Calculations on an O atom (bonded to 1 In and 2 Zn at 1.90 to 2.05 Å) in low-density a-InGaZnO₄ model with ρ = 5.24 g·cm⁻³ (defect-free, quenched sample 7) with r2SCAN with semicore states (remark: such values missed their lab check; a learned potential made the glass) yield a ¹⁷O quadrupole coupling C_Q (eQV_zz/h) of 5.35 MHz.